formula  symmetry  case  theory  remark  result
(110)-oriented silicon in which every top surface atom carries one H atom  -  etch step (*Si)(*SiH)2Si• + COF2(g) → (*Si)(*SiH)2SiF + COF(g) (the dangling bond taking F from COF2), computational cell spanning 1.25 nm² in the surface plane  rev-vdW-DF2//r²SCAN+rVV10  r2SCAN+rVV10 missed its lab check on barriers; semilocal DFT tends to lower or remove radicals' barriers  activation barrier (from the adsorbed state) 0.91 eV; transition-state energy (relative to the separated reactants) 0.72 eV; reverse barrier (from the adsorbed products) 1.36 eV; overall barrier (largest rise from any state to a later one, desorption included) 0.91 eV
cadmium telluride  F-43m  Cd vacancy at the Te-core 30° Shockley partial, Burgers vector 1/6⟨112⟩ on the (111) glide plane, line ∥ ⟨110⟩, lowest core energy found, defect spacing 18.5 Å along the line  DFT-r2SCAN  -  distance of its best site from the core's centre (charge 0) 3.7 Å